Computed values

With r2SCAN+rVV10, we obtain for the reaction Ru(tmm)(CO)3 → Ru(tmm)(CO)2* + CO* (Ru(tmm)(CO)3 = tricarbonyl(trimethylenemethane)ruthenium) at a full inhibitor layer of 2,2,6,6-tetramethyl-3,5-heptanedione (enol) (bound by Hthd → C11H19O2* + ½ H2; 1.3 per nm²) on bare Cu(111) slab (1.48 nm² periodic slab model) (remark: the inhibitors move aside, over an unknown barrier) a length of the reacting Ru–C bond in the transition-state structure of 2.65 Å and a length of the reacting C–Cu bond in the transition-state structure of 1.86 Å. Calculations on the reaction Ru(tmm)(CO)3 → Ru(tmm)(CO)2* + CO* (Ru(tmm)(CO)3 = tricarbonyl(trimethylenemethane)ruthenium) at a full inhibitor layer of (dimethylamino)trimethylsilane (bound by SiMe3(NMe2) → SiC5H14N* + ½ H2; 1.8 per nm²), less one molecule per cell, on bare Pt(111) slab (1.67 nm² periodic slab model) with r2SCAN+rVV10 yield a length of the reacting Ru–C bond in the transition-state structure of 2.73 Å, a length of the reacting Ru–Pt bond in the transition-state structure of 2.59 Å and a length of the reacting C–Pt bond in the transition-state structure of 1.86 Å. With r2SCAN+rVV10, we obtain for the reaction Ru(tmm)(CO)3 → Ru(tmm)(CO)2* + CO* (Ru(tmm)(CO)3 = tricarbonyl(trimethylenemethane)ruthenium) at a full inhibitor layer of (dimethylamino)trimethylsilane (bound by SiMe3(NMe2) → SiC5H14N* + ½ H2; 0.9 per nm²) on NiSi(010) (bare, space group Pnma, shortest axis b) (1.13 nm² periodic slab model) (remark: the slab has a lower form) a length of the reacting Ru–C bond in the transition-state structure of 2.64 Å, a length of the reacting Ru–Si bond in the transition-state structure of 3.02 Å and a length of the reacting C–Si bond in the transition-state structure of 1.88 Å. With r2SCAN+rVV10, we obtain for the reaction Ru(tmm)(CO)3 → Ru(tmm)(CO)2* + CO* (Ru(tmm)(CO)3 = tricarbonyl(trimethylenemethane)ruthenium) at a full inhibitor layer of 3-hexyne (bound by hexyne → C6H9* + ½ H2; 3.2 per nm²) on bare Ru(0001) slab (1.57 nm² periodic slab model) a d_short(Ru-C) of the reacting pairs at the TS of 2.99 Å and a transition-state Ru-C distance of the reacting pairs, longer of the two of 3.23 Å. Calculations on the reaction Ru(tmm)(CO)3 → Ru(tmm)(CO)2* + CO* (Ru(tmm)(CO)3 = tricarbonyl(trimethylenemethane)ruthenium) at a full inhibitor layer of benzenethiol (bound by PhSH → C6H5S* + ½ H2; 2.8 per nm²), less one molecule per cell, on TiN (100), bare (1.78 nm² periodic slab model) with r2SCAN+rVV10 (remark: a spectator ligand has slipped on or left its metal; an unconfirmed saddle) yield a length of the reacting Ru–C bond in the transition-state structure of 2.45 Å and a length of the reacting C–Ti bond in the transition-state structure of 2.85 Å.